the decomposition of the BO adsorbate to B and O adatoms on molybdenum (110) was studied in RPBE//rev-vdW-DF2 (remark: not checked against measurements), where its reaction energy for separately adsorbed reactants and products equals -0.19 eV. Within detailed balance with unit sticking on optB88-vdW//rev-vdW-DF2, adsorbed HN(CH3)2 on Cu(111) (remark: the same calculation in rev-vdW-DF2 missed its lab check on binding energies) is found to have a lg(k_des/s⁻¹) at T = 200 °C of 7.7, a lg(k_des/s⁻¹) at T = 300 °C of 9.2 and a lg(k_des/s⁻¹) at T = 400 °C of 10.2. gaseous HfCpF2 (name: (cyclopentadienyl)difluorohafnium) was studied in r2SCAN-D4//ωB97X-D3(BJ) (remark: not checked against measurements), where its vertical ionization potential equals 6.97 eV, its AIE equals 6.82 eV, its vertical electron affinity equals 0.34 eV, its AEA equals 0.40 eV and its anion VDE equals 0.45 eV. Within CCSD(T)//ωB97X-D3(BJ), the gas-phase ion-pair formation e⁻ + TiF2Cl → TiFCl⁺ + F⁻ + e⁻ (remark: not checked against measurements) is found to have a thermochemical onset at 0 K of 11.01 eV. cyclo[CH(SiI3)CHCHCHCH]* → cyclo[CH(SiI2)CHCHCHCH]* + I* on Ni-terminated δ-Ni2Si(100) (axes b < a < c) was studied in harmonic transition-state theory on r2SCAN+rVV10//rev-vdW-DF2 (remark: the same calculation in rev-vdW-DF2 missed its lab check on barriers), where its 200 °C forward rate constant, log10(k/s⁻¹) equals 11.6, its 300 °C forward rate constant, log10(k/s⁻¹) equals 11.8, its 400 °C forward rate constant, log10(k/s⁻¹) equals 11.9, its log10 of the reverse rate constant in s⁻¹ at 300 °C, per site at unit coverages equals -11.1 and its base-10 logarithm of the reactive sticking coefficient at 300 °C equals 0.0. The As-C pair (As_{Si}–C_{i}) in silicon-I (0 charge state, S = 1/2, symmetry close to Cs) was studied in PBEsol on HSE06 geometries (remark: sensitive to the k-mesh), where its total spin population on the As atoms equals 0.00 electrons, its total spin population on the C atoms equals 0.37 electrons and its total spin population on the Si atoms equals 0.63 electrons. Within RPBE//rev-vdW-DF2, Ni(CH2CHCH2)Cp adsorbed on Ni(111) (remark: the same calculation in rev-vdW-DF2 missed its lab check) is found to have a formation energy (against Ni(CH2CHCH2)Cp(g)) of 0.55 eV and a formation energy E_f with respect to solid nickel and gaseous CH4 and H2 of 11.18 eV. Within r²SCAN, Ag diffusing by the vacancy mechanism in tantalum carbide (Fm-3m, #225) (on the C sublattice, in a pair with one C vacancy) is found to have a Bader charge on Ag in the most stable configuration of -0.85 e, a magnetic moment of the silver atom in the minimum-energy configuration of 0.0 Bohr magnetons, a ground-state relaxation volume of 13.4 Å3, a shortest Ag-Ta distance in the lowest-energy state of 2.50 Å and a shortest Ag-C distance in the lowest-energy state of 3.15 Å. Within HSE06 + Boltzmann transport with a constant mean free path, antiperovskite TlSc3C (after r2SCAN structural relaxation) (remark: the same calculation in r2SCAN missed its lab check; its Fermi surface is small, so slight doping could change this greatly) is found to have an apparent Hall density at T = 295 K based on the magnitude of the average RH of 0.0237 ×10²² cm⁻³ and a μ_Hall/ℓ (T = 295 K, MFP ℓ in nm) of 7.19 cm²/Vs. the gas-phase dissociative ionization e⁻ + MoCl3(NEtMe) → MoCl2(NEtMe) + Cl⁺ + 2 e⁻ was studied in ωB97M-V//ωB97X-D3(BJ) (remark: not checked against measurements), where its thermochemical onset at 0 K equals 16.37 eV. gaseous SiMe(NCO)⁺ (doublet, cation of: (isocyanato)(methyl)silicon) was studied in ωB97X-D3(BJ), where its Hirshfeld partial charge on silicon equals 0.75 e, its net Hirshfeld charge on the Me ligand equals 0.17 e, its Hirshfeld charge on the isocyanato ligand equals 0.07 e, its Hirshfeld Nα − Nβ for the Si atom equals 0.68, its Hirshfeld-partitioned spin population of the methyl fragment equals 0.20 and its Hirshfeld spin population on the isocyanato ligand equals 0.13. an m-HfO2 (111) slab in vacuum (P21/c, 5 cation layers) (H2O adsorbed on both faces, 3 per 49 Å² on each) was studied in r2SCAN+rVV10 (remark: not checked against measurements), where its excess energy over the bulk monoclinic (P21/c) polymorph and free H2O molecules at 0 K equals 38.4 meV per cation. Within r2SCAN with HSE06 band edges, As on the Al site (As_{Al}) in ordered Ga0.125Al0.875N (Cm, #8) (alloy with ordered site occupancy, 2a crystallographic site with 4 adjacent nitrogen atoms, 1.90 Å away on average) is found to have a no-phonon line energy for hole trapping by the defect in charge state 0 of 2.98 eV, a Franck–Condon shift for hole capture at charge 0 of 1.21 eV, an average vibrational quantum for hole capture by a center of charge 0 of 57 meV, a S (Huang–Rhys, lower bound) for h⁺ capture at q = 0 of 21.1, a classical energy barrier for hole capture by multiphonon emission at charge 0 of 0.65 eV and an emission FWHM at 300 K for hole capture in charge state 0 of 0.69 eV. single Fe atom on freestanding GaSe monolayer with one Se vacancy in the top Se layer (as adsorbed, incident from above, supercell with 63 atoms in the sheet) was studied in HSE06+rVV10 on r2SCAN+rVV10 geometries, where its E_HOMO vs. vacuum level on the side with the atom equals -5.55 eV and its bottom empty electronic level, measured from the vacuum level on the side where the atom sits equals -3.72 eV. One impact of a neutral 25 eV Ar atom on clean W(110) (launched straight down at a 0 K slab, toward a spot 0.1 Å from the highest W atom, on a line 0.10 Å from a top W and 1.48 Å from another W 2.1 Å below the top, depths counted down from the highest host atom, negative values lying above it) was studied in r2SCAN molecular dynamics (remark: one trajectory, not a mean), where its projectile kinetic energy at 1.2 fs equals 25.02 eV, its projectile kinetic energy at 7.1 fs equals 24.99 eV, its projectile kinetic energy at 13 fs equals 24.87 eV, its projectile kinetic energy at 19 fs equals 24.00 eV, its projectile kinetic energy at 25.3 fs equals 14.00 eV and its projectile kinetic energy at 29.6 fs equals 0.56 eV. cation–anion co-doped tetragonal ZrO2 (P42/nmc) with Al on 6.25% of cation sites and F on 3.12% of anion sites (cell and ions relaxed to zero stress, single Zr30Al2O62F2 SQS cell) was studied in r2SCAN+rVV10, where its unit-cell volume per cation site equals 33.46 Å3. boron-doped Al0.75Sc0.25N, rocksalt phase, doping level 8.33% of cation sites (cell and ions relaxed to zero stress, single Al32Sc12B4N48 SQS cell) was studied in r2SCAN+rVV10 (remark: this method missed its lab check), where its relative energy (wurtzite phase = 0) equals 176.9 meV per formula unit. the gas-phase dissociative electron attachment e⁻ + PMe2(iPr) → PMe(iPr)⁻ + CH3 was studied in CCSD(T)//ωB97X-D3(BJ) (remark: not checked against measurements), where its thermochemical onset at 0 K equals 2.33 eV. Within r²SCAN, interstitial C in beta-Ga2O3 (C2/m) (net spin 1 μB at charge +3 and 0 μB at charge +2, in a metastable form at charge +2) (remark: one charge is never the lowest (negative U); one vibration describes it poorly; from an extrapolated curve; such values missed their lab check) is found to have a mean number of phonons emitted (Huang–Rhys factor) on relaxing in charge state +2 from the charge +3 geometry of 43. Within PBEsol on r2SCAN geometries, Al on Hf's site (2.4 Å into the amorphous HfO2 from the electrode's outer plane; nearest its centre are Al at 0.0 Å, O at 1.8 Å and O at 1.9 Å) in a stack of amorphous layers of HfO2 and SiO2 between TiN(001) contacts with 1.7 × 10¹⁴ cm⁻² of additional oxygen (remark: atoms' shifts narrowly missed their lab check; one small model of the interface; includes a wider rearrangement of the stack) is found to have a defect-induced initial-state ΔEB(N 1s) for one atom at a distance of 3.7 Å from the defect center of -0.05 eV. gaseous Ta(C7H7)(C5H4Me) (C7H7 has SMILES C1=CC=C[CH-]C=C1) (from the crystal with space group P21/c, 4 formula units per primitive cell) was studied in rev-vdW-DF2, where its molecular dipole moment equals 2.22 D and its ⟨Ta–C⟩ equals 2.339 Å. Within CCSD(T)//ωB97X-D3(BJ), the electron-impact fragmentation of SiHFBrI gas into the cation SiHBrI⁺ and the atomic anion F⁻ (remark: not checked against measurements) is found to have a thermochemical onset at 0 K of 10.56 eV. the aqueous conversion of [Al(C2O4)(OH)(H2O)3] (octahedral, singlet, ligand bound by 2 carboxyl O) to [Al(C2O4)(OH)(H2O)2] (trigonal bipyramidal, singlet, ligand bound by 2 carboxyl O) (balanced by liquid water; ligand, in any protonation state: oxalate) was studied in ωB97M-V/SMD//B3LYP-D4 with no outer waters (remark: not checked against measurements), where its ΔG° at 25 °C equals 10.9 kJ/mol. Within RPBE + Boltzmann transport with electron-phonon scattering, L12 Ru3Nb (remark: the same calculation in r2SCAN missed its lab check on Hall coefficients for a constant mean free path) is found to have an ordinary low-field Hall coefficient RH at 295 K (negative for electrons) of 2.19 ×10⁻¹⁰ m³/C and a lattice-scattering-limited Hall mobility at 295 K of 16 cm²/Vs.